Computed values

| Compound | Space group | Method | Remark | Result |
|---|---|---|---|---|
| CuNb | R$\bar{3}$m | MACE-MPA-0 (machine-learned potential) | - | volume per atom 15.7 Å3/atom |
| Br$_{4}$CCa$_{4}$ | I4/mmm | r2SCAN meta-GGA | - | conduction-band effective mass 0.22 m_e |
| C$_{4}$Nb$_{3}$Ta | Pmm2 | MACE-MPA-0 (machine-learned potential) | without LO-TO splitting | highest-frequency Γ mode without LO–TO splitting 552 cm-1 |
| AgClNiP | R3m | r²SCAN+rVV10 | - | calculated band gap 0.00 eV |